{"compound": "Rh adatom on a free-standing 1H-WS2 monolayer containing a single top-layer S vacancy", "system": "saddle-point geometry for through-sheet diffusion", "method": "r²SCAN+rVV10", "out-of-plane position relative to the sheet centre plane [angstrom]": -0.05, "Bader charge on the Rh atom [e]": -0.33, "Hirshfeld magnetic moment of Rh [Bohr magnetons]": 0.25, "total magnetic moment [Bohr magnetons]": 1, "minimum Rh–W distance [angstrom]": 2.24, "minimum Rh–S distance [angstrom]": 2.33}
{"compound": "Sn adatom on a free-standing 1H-TaS2 monolayer containing a single top-layer S vacancy", "system": "adatom site after deposition from below", "method": "rev-vdW-DF2", "remark": "the same calculation in r2SCAN+rVV10 missed its lab check", "out-of-plane position relative to the sheet centre plane [angstrom]": -3.21}
{"compound": "Al adatom on a free-standing 1T-HfS2 monolayer containing a single top-layer S vacancy", "system": "saddle-point geometry for through-sheet diffusion", "method": "r²SCAN+rVV10", "out-of-plane position relative to the sheet centre plane [angstrom]": -0.20, "Bader charge on the Al atom [e]": 1.22, "minimum Al–S distance [angstrom]": 2.31, "minimum Al–Hf distance [angstrom]": 2.57, "deformation energy of the sheet [eV]": 1.55}
{"compound": "one K atom on suspended single-layer 1H-WS2 with a vacancy cluster of one W plus three nearest-neighbour S atoms, cut from the top face", "system": "saddle-point geometry for through-sheet diffusion", "method": "r²SCAN+rVV10", "out-of-plane position relative to the sheet centre plane [angstrom]": -0.47, "Bader charge on the K atom [e]": 0.71, "Hirshfeld magnetic moment of K [Bohr magnetons]": 0.02, "total magnetic moment [Bohr magnetons]": 1, "minimum K–S distance [angstrom]": 2.72, "minimum K–W distance [angstrom]": 3.17}
{"compound": "one Ca atom on free-standing monolayer h-BN with a single N vacancy", "system": "at the transition state for passing through", "method": "r²SCAN+rVV10", "out-of-plane position relative to the sheet centre plane [angstrom]": 0.10, "Bader charge on the Ca atom [e]": 1.45, "Hirshfeld magnetic moment of Ca [Bohr magnetons]": 0.10, "total magnetic moment [Bohr magnetons]": 1, "minimum Ca–N distance [angstrom]": 2.08, "minimum Ca–B distance [angstrom]": 2.44}
{"compound": "Y adatom on a free-standing 1H-WS2 monolayer containing a single top-layer S vacancy", "system": "as adsorbed, incident from above", "method": "r²SCAN+rVV10", "remark": "this method missed its lab check", "out-of-plane position relative to the sheet centre plane [angstrom]": 2.32}
{"compound": "one Sb atom on suspended single-layer 1H-MoSe2 with a vacancy cluster of one Mo plus three nearest-neighbour Se atoms, cut from the top face", "system": "adatom site after deposition from below", "method": "r²SCAN+rVV10", "remark": "this method missed its lab check", "out-of-plane position relative to the sheet centre plane [angstrom]": -1.81}
{"compound": "one Y atom on free-standing monolayer 1H-TaS2 with one S vacancy in the upper face", "system": "at the transition state for passing through", "method": "rev-vdW-DF2", "out-of-plane position relative to the sheet centre plane [angstrom]": -0.08, "Bader charge on the Y atom [e]": 1.70, "Hirshfeld magnetic moment of Y [Bohr magnetons]": 0.00, "total magnetic moment [Bohr magnetons]": 0, "minimum Y–S distance [angstrom]": 2.53, "minimum Y–Ta distance [angstrom]": 3.18}